Calculations on Ca6ThO8 (space group Fm-3m) with r²SCAN yield an elastic shear modulus of 60 GPa and a Young's modulus of elasticity of 149 GPa. Calculations on RbCuZrTe3 (rubidium copper zirconium telluride) (space group P2_1/m, No. 11) with r²SCAN yield an elastic shear modulus of 13 GPa and a Young's modulus of elasticity of 34 GPa.